Calculated properties

compound, symmetry, case, method, result
Sc₄RhAu₂Ag, "R3̄m, No. 166", "(112̄0) facet, 9.4 Å slab", DFT-HSE06, DOS near E_F (about ±0.2 eV) 0.635 states/eV per atom
RhNiCu₂, "R3̄m, No. 166", "(112̄0) facet, 3.9 Å slab", DFT-HSE06, DOS near E_F (about ±0.2 eV) 0.254 states/eV per atom; spin polarization near E_F 3.23 %; maximum site-projected spin moment 1.096 μB